- stannite Cu2ZnGeTe4, -4.5% uniaxial strain along [110]: HSE theoretical direct band gap 0.447 eV, total energy per atom referenced to zero strain 13.77 meV per atom, uniaxial stress (tension positive) -3.606 GPa
- PdCaF6 (R-3): evGW0@r2SCAN theoretical direct band gap 6.803 eV
- NaSr2InI2Br4 (P1), at 2 GPa: HSE theoretical direct band gap 3.945 eV
- MgGaAlO4 (R3m): GW (G0W0@r2SCAN) theoretical direct band gap 5.500 eV
- Bi4Al3GaO12 (P-1): HSE theoretical direct band gap 3.896 eV
- Ga3Al2P3As2 (Imm2): B3PW91 theoretical direct band gap 2.506 eV
- Al5P4As (I-4), at 0.5 GPa: HSE theoretical direct band gap 2.665 eV
- Cd2Mg3ZnO6 (P1): optB88-vdW+U theoretical direct band gap 1.434 eV